Relaxed structures from a DFT study of CF4 adsorbed on Ir(100)

They can include metastable forms and reference structures, such as a clean host or a free molecule. Learned potentials proposed many of the starting structures, and made any amorphous part.

A slab (CF4Ir80), relaxed in rev-vdW-DF2 with the first 48 atoms held:
85
Lattice="10.9144 0 0 0 10.9144 0 0 0 25" pbc="T T F"
Ir 0 0 6
Ir 2.729 0 6
Ir 5.457 0 6
Ir 8.186 0 6
Ir 0 2.729 6
Ir 2.729 2.729 6
Ir 5.457 2.729 6
Ir 8.186 2.729 6
Ir 0 5.457 6
Ir 2.729 5.457 6
Ir 5.457 5.457 6
Ir 8.186 5.457 6
Ir 0 8.186 6
Ir 2.729 8.186 6
Ir 5.457 8.186 6
Ir 8.186 8.186 6
Ir 1.364 1.364 7.929
Ir 4.093 1.364 7.929
Ir 6.822 1.364 7.929
Ir 9.55 1.364 7.929
Ir 1.364 4.093 7.929
Ir 4.093 4.093 7.929
Ir 6.822 4.093 7.929
Ir 9.55 4.093 7.929
Ir 1.364 6.822 7.929
Ir 4.093 6.822 7.929
Ir 6.822 6.822 7.929
Ir 9.55 6.822 7.929
Ir 1.364 9.55 7.929
Ir 4.093 9.55 7.929
Ir 6.822 9.55 7.929
Ir 9.55 9.55 7.929
Ir 0 0 9.859
Ir 2.729 0 9.859
Ir 5.457 0 9.859
Ir 8.186 0 9.859
Ir 0 2.729 9.859
Ir 2.729 2.729 9.859
Ir 5.457 2.729 9.859
Ir 8.186 2.729 9.859
Ir 0 5.457 9.859
Ir 2.729 5.457 9.859
Ir 5.457 5.457 9.859
Ir 8.186 5.457 9.859
Ir 0 8.186 9.859
Ir 2.729 8.186 9.859
Ir 5.457 8.186 9.859
Ir 8.186 8.186 9.859
Ir 1.364 1.364 11.821
Ir 4.093 1.364 11.821
Ir 6.821 1.364 11.82
Ir 9.55 1.364 11.821
Ir 1.365 4.093 11.82
Ir 4.093 4.093 11.82
Ir 6.821 4.093 11.82
Ir 9.55 4.093 11.82
Ir 1.365 6.822 11.82
Ir 4.093 6.822 11.821
Ir 6.822 6.822 11.82
Ir 9.55 6.822 11.82
Ir 1.365 9.55 11.82
Ir 4.093 9.55 11.821
Ir 6.821 9.55 11.82
Ir 9.55 9.55 11.82
Ir 0 0 13.641
Ir 2.729 0 13.64
Ir 5.457 0 13.641
Ir 8.186 0 13.64
Ir 0 2.729 13.641
Ir 2.729 2.729 13.64
Ir 5.457 2.729 13.641
Ir 8.186 2.729 13.64
Ir 0 5.457 13.639
Ir 2.728 5.457 13.64
Ir 5.457 5.457 13.64
Ir 8.186 5.457 13.64
Ir 0 8.186 13.639
Ir 2.728 8.186 13.64
Ir 5.458 8.186 13.641
Ir 8.186 8.186 13.64
F 10.797 6.749 17.108
F 8.821 5.825 17.158
F 9.01 7.999 17.181
C 9.557 6.852 17.594
F 9.598 6.834 18.928

A slab (CF4Ir80), relaxed in rev-vdW-DF2 with the first 48 atoms held:
85
Lattice="10.9144 0 0 0 10.9144 0 0 0 25" pbc="T T F"
Ir 0 0 6
Ir 2.729 0 6
Ir 5.457 0 6
Ir 8.186 0 6
Ir 0 2.729 6
Ir 2.729 2.729 6
Ir 5.457 2.729 6
Ir 8.186 2.729 6
Ir 0 5.457 6
Ir 2.729 5.457 6
Ir 5.457 5.457 6
Ir 8.186 5.457 6
Ir 0 8.186 6
Ir 2.729 8.186 6
Ir 5.457 8.186 6
Ir 8.186 8.186 6
Ir 1.364 1.364 7.929
Ir 4.093 1.364 7.929
Ir 6.822 1.364 7.929
Ir 9.55 1.364 7.929
Ir 1.364 4.093 7.929
Ir 4.093 4.093 7.929
Ir 6.822 4.093 7.929
Ir 9.55 4.093 7.929
Ir 1.364 6.822 7.929
Ir 4.093 6.822 7.929
Ir 6.822 6.822 7.929
Ir 9.55 6.822 7.929
Ir 1.364 9.55 7.929
Ir 4.093 9.55 7.929
Ir 6.822 9.55 7.929
Ir 9.55 9.55 7.929
Ir 0 0 9.859
Ir 2.729 0 9.859
Ir 5.457 0 9.859
Ir 8.186 0 9.859
Ir 0 2.729 9.859
Ir 2.729 2.729 9.859
Ir 5.457 2.729 9.859
Ir 8.186 2.729 9.859
Ir 0 5.457 9.859
Ir 2.729 5.457 9.859
Ir 5.457 5.457 9.859
Ir 8.186 5.457 9.859
Ir 0 8.186 9.859
Ir 2.729 8.186 9.859
Ir 5.457 8.186 9.859
Ir 8.186 8.186 9.859
Ir 1.364 1.364 11.82
Ir 4.093 1.364 11.82
Ir 6.822 1.364 11.821
Ir 9.55 1.364 11.82
Ir 1.364 4.093 11.82
Ir 4.093 4.093 11.82
Ir 6.822 4.093 11.821
Ir 9.55 4.093 11.82
Ir 1.364 6.822 11.821
Ir 4.093 6.822 11.821
Ir 6.822 6.822 11.821
Ir 9.55 6.822 11.821
Ir 4.093 9.55 11.82
Ir 6.822 9.55 11.82
Ir 9.55 9.55 11.82
Ir 1.364 9.55 11.82
Ir 0 0 13.64
Ir 2.729 0 13.64
Ir 5.457 0 13.64
Ir 8.186 0 13.64
Ir 0 2.729 13.64
Ir 2.729 2.729 13.64
Ir 5.457 2.728 13.641
Ir 8.186 2.728 13.641
Ir 0 5.457 13.641
Ir 2.729 5.457 13.64
Ir 5.457 5.457 13.641
Ir 8.186 5.457 13.641
Ir 0 8.186 13.641
Ir 2.728 8.186 13.64
Ir 5.457 8.186 13.641
Ir 8.186 8.186 13.641
F 2.542 0.386 17.133
F 1.501 2.304 17.143
F 0.36 0.444 17.155
C 1.472 1.045 17.589
F 1.485 1.045 18.923

A slab (CF4Ir80), relaxed in rev-vdW-DF2 with the first 48 atoms held:
85
Lattice="10.9144 0 0 0 10.9144 0 0 0 25" pbc="T T F"
Ir 0 0 6
Ir 2.729 0 6
Ir 5.457 0 6
Ir 8.186 0 6
Ir 0 2.729 6
Ir 2.729 2.729 6
Ir 5.457 2.729 6
Ir 8.186 2.729 6
Ir 0 5.457 6
Ir 2.729 5.457 6
Ir 5.457 5.457 6
Ir 8.186 5.457 6
Ir 0 8.186 6
Ir 2.729 8.186 6
Ir 5.457 8.186 6
Ir 8.186 8.186 6
Ir 1.364 1.364 7.929
Ir 4.093 1.364 7.929
Ir 6.822 1.364 7.929
Ir 9.55 1.364 7.929
Ir 1.364 4.093 7.929
Ir 4.093 4.093 7.929
Ir 6.822 4.093 7.929
Ir 9.55 4.093 7.929
Ir 1.364 6.822 7.929
Ir 4.093 6.822 7.929
Ir 6.822 6.822 7.929
Ir 9.55 6.822 7.929
Ir 1.364 9.55 7.929
Ir 4.093 9.55 7.929
Ir 6.822 9.55 7.929
Ir 9.55 9.55 7.929
Ir 0 0 9.859
Ir 2.729 0 9.859
Ir 5.457 0 9.859
Ir 8.186 0 9.859
Ir 0 2.729 9.859
Ir 2.729 2.729 9.859
Ir 5.457 2.729 9.859
Ir 8.186 2.729 9.859
Ir 0 5.457 9.859
Ir 2.729 5.457 9.859
Ir 5.457 5.457 9.859
Ir 8.186 5.457 9.859
Ir 0 8.186 9.859
Ir 2.729 8.186 9.859
Ir 5.457 8.186 9.859
Ir 8.186 8.186 9.859
Ir 1.364 1.365 11.82
Ir 4.093 1.365 11.82
Ir 6.822 1.365 11.82
Ir 9.55 1.364 11.821
Ir 1.364 4.093 11.821
Ir 4.093 4.093 11.821
Ir 6.822 4.093 11.82
Ir 9.55 4.093 11.821
Ir 1.364 6.821 11.82
Ir 4.093 6.821 11.82
Ir 6.822 6.821 11.82
Ir 9.55 6.821 11.82
Ir 1.364 9.55 11.82
Ir 4.093 9.55 11.82
Ir 6.822 9.55 11.82
Ir 9.55 9.55 11.821
Ir 0 0 13.641
Ir 2.728 0 13.64
Ir 5.457 0 13.64
Ir 8.185 0 13.641
Ir 0 2.729 13.641
Ir 2.729 2.728 13.641
Ir 5.457 2.728 13.64
Ir 8.186 2.728 13.641
Ir 0 5.457 13.641
Ir 2.729 5.457 13.641
Ir 5.457 5.457 13.64
Ir 8.185 5.457 13.641
Ir 0 8.186 13.64
Ir 2.729 8.185 13.64
Ir 5.457 8.186 13.64
Ir 8.186 8.186 13.64
F 5 8.385 17.136
F 2.994 9.246 17.143
F 4.743 10.552 17.168
C 4.244 9.388 17.595
F 4.241 9.367 18.929

A slab (CF4Ir80), relaxed in rev-vdW-DF2 with the first 48 atoms held:
85
Lattice="10.9144 0 0 0 10.9144 0 0 0 25" pbc="T T F"
Ir 0 0 6
Ir 2.729 0 6
Ir 5.457 0 6
Ir 8.186 0 6
Ir 0 2.729 6
Ir 2.729 2.729 6
Ir 5.457 2.729 6
Ir 8.186 2.729 6
Ir 0 5.457 6
Ir 2.729 5.457 6
Ir 5.457 5.457 6
Ir 8.186 5.457 6
Ir 0 8.186 6
Ir 2.729 8.186 6
Ir 5.457 8.186 6
Ir 8.186 8.186 6
Ir 1.364 1.364 7.929
Ir 4.093 1.364 7.929
Ir 6.822 1.364 7.929
Ir 9.55 1.364 7.929
Ir 1.364 4.093 7.929
Ir 4.093 4.093 7.929
Ir 6.822 4.093 7.929
Ir 9.55 4.093 7.929
Ir 1.364 6.822 7.929
Ir 4.093 6.822 7.929
Ir 6.822 6.822 7.929
Ir 9.55 6.822 7.929
Ir 1.364 9.55 7.929
Ir 4.093 9.55 7.929
Ir 6.822 9.55 7.929
Ir 9.55 9.55 7.929
Ir 0 0 9.859
Ir 2.729 0 9.859
Ir 5.457 0 9.859
Ir 8.186 0 9.859
Ir 0 2.729 9.859
Ir 2.729 2.729 9.859
Ir 5.457 2.729 9.859
Ir 8.186 2.729 9.859
Ir 0 5.457 9.859
Ir 2.729 5.457 9.859
Ir 5.457 5.457 9.859
Ir 8.186 5.457 9.859
Ir 0 8.186 9.859
Ir 2.729 8.186 9.859
Ir 5.457 8.186 9.859
Ir 8.186 8.186 9.859
Ir 1.364 1.364 11.821
Ir 4.093 1.364 11.821
Ir 6.822 1.364 11.821
Ir 9.55 1.364 11.821
Ir 1.364 4.093 11.82
Ir 4.093 4.092 11.82
Ir 6.822 4.093 11.821
Ir 9.55 4.093 11.82
Ir 1.364 6.822 11.82
Ir 4.093 6.822 11.82
Ir 6.822 6.822 11.821
Ir 9.55 6.822 11.82
Ir 1.364 9.55 11.82
Ir 4.093 9.55 11.82
Ir 6.822 9.55 11.821
Ir 9.55 9.55 11.82
Ir 0 0 13.641
Ir 2.729 0 13.64
Ir 5.457 0 13.641
Ir 8.186 0 13.641
Ir 0 2.729 13.641
Ir 2.728 2.729 13.64
Ir 5.457 2.729 13.641
Ir 8.186 2.729 13.641
Ir 0 5.457 13.64
Ir 2.729 5.457 13.639
Ir 5.457 5.457 13.64
Ir 8.186 5.457 13.64
Ir 0 8.186 13.64
Ir 2.729 8.186 13.64
Ir 5.457 8.185 13.641
Ir 8.186 8.185 13.641
F 2.556 5.531 17.13
F 1.692 7.535 17.145
F 0.389 5.785 17.173
C 1.554 6.285 17.595
F 1.581 6.286 18.929

A slab (CF4Ir80), relaxed in rev-vdW-DF2 with the first 48 atoms held:
85
Lattice="10.9144 0 0 0 10.9144 0 0 0 25" pbc="T T F"
Ir 0 0 6
Ir 2.729 0 6
Ir 5.457 0 6
Ir 8.186 0 6
Ir 0 2.729 6
Ir 2.729 2.729 6
Ir 5.457 2.729 6
Ir 8.186 2.729 6
Ir 0 5.457 6
Ir 2.729 5.457 6
Ir 5.457 5.457 6
Ir 8.186 5.457 6
Ir 0 8.186 6
Ir 2.729 8.186 6
Ir 5.457 8.186 6
Ir 8.186 8.186 6
Ir 1.364 1.364 7.929
Ir 4.093 1.364 7.929
Ir 6.822 1.364 7.929
Ir 9.55 1.364 7.929
Ir 1.364 4.093 7.929
Ir 4.093 4.093 7.929
Ir 6.822 4.093 7.929
Ir 9.55 4.093 7.929
Ir 1.364 6.822 7.929
Ir 4.093 6.822 7.929
Ir 6.822 6.822 7.929
Ir 9.55 6.822 7.929
Ir 1.364 9.55 7.929
Ir 4.093 9.55 7.929
Ir 6.822 9.55 7.929
Ir 9.55 9.55 7.929
Ir 0 0 9.859
Ir 2.729 0 9.859
Ir 5.457 0 9.859
Ir 8.186 0 9.859
Ir 0 2.729 9.859
Ir 2.729 2.729 9.859
Ir 5.457 2.729 9.859
Ir 8.186 2.729 9.859
Ir 0 5.457 9.859
Ir 2.729 5.457 9.859
Ir 5.457 5.457 9.859
Ir 8.186 5.457 9.859
Ir 0 8.186 9.859
Ir 2.729 8.186 9.859
Ir 5.457 8.186 9.859
Ir 8.186 8.186 9.859
Ir 1.364 1.364 11.82
Ir 4.093 1.364 11.821
Ir 6.821 1.364 11.821
Ir 9.55 1.364 11.821
Ir 1.365 4.093 11.82
Ir 4.093 4.093 11.82
Ir 6.821 4.093 11.82
Ir 9.55 4.093 11.82
Ir 1.364 6.822 11.82
Ir 4.093 6.822 11.821
Ir 6.821 6.822 11.82
Ir 9.55 6.822 11.82
Ir 1.365 9.55 11.82
Ir 4.093 9.55 11.821
Ir 6.821 9.55 11.82
Ir 9.55 9.55 11.82
Ir 0 0 13.64
Ir 2.728 0 13.641
Ir 5.457 0 13.64
Ir 8.186 0 13.641
Ir 0 2.729 13.64
Ir 2.728 2.729 13.641
Ir 5.457 2.729 13.641
Ir 8.186 2.729 13.641
Ir 0 5.457 13.64
Ir 2.728 5.457 13.64
Ir 5.457 5.457 13.64
Ir 8.186 5.457 13.64
Ir 0 8.186 13.64
Ir 2.728 8.186 13.641
Ir 5.457 8.186 13.64
Ir 8.186 8.186 13.64
F 10.526 5.745 17.145
F 8.521 6.605 17.148
F 10.269 7.912 17.152
C 9.772 6.753 17.594
F 9.772 6.749 18.928
